Calculations on RbHf₂Se₆ [Immm] with r2SCAN yield a K0 of 49 GPa.
With r2SCAN, we obtain for TlMo₃S₃ [P6₃/m] a magnetic moment per atom of 0.00 μB per atom.
As measured, Ag (Fm-3m) has a mean surface energy of 1.13 J/m² (solid-vapor interface). Calculations on the (0001) surface of 4H-Ag [P63/mmc] with r2SCAN yield an E_surf of 0.91 J m⁻².
As measured, ZrC (Fm-3m) has a mean surface energy of 0.9 J/m². With r2SCAN+rVV10, we obtain for the (100) surface of cubic zirconium(IV) carbide an E_surf of 1.98 J m⁻².
With G0W0@r2SCAN, we obtain for calcium hexafluoroarsenate (Ca(AsF₆)₂) [P4̄m2] a calculated G₀W₀ quasiparticle band gap of 11.17 eV.
Calculations on La8Sc7CrO24 [P-1] with HSE06 yield a density ρ of 5.91 g/cc and an energy above the convex hull of competing phases of 5 meV/atom.
With r2SCAN+rVV10, we obtain for Cs₂Ag₂SnTe₄ [C222] a heat of formation of -0.59 eV/atom.
Calculations on Ba₂Si₅N₈ [Pmn2₁] with an estimate of Ce³⁺'s light (r2SCAN+U ΔSCF and a learned potential's force constants) yield an estimated Stokes shift for trivalent cerium of 0.17 eV and an est. emission FWHM per band (Ce³⁺ doublet, 300 K) of 172 meV.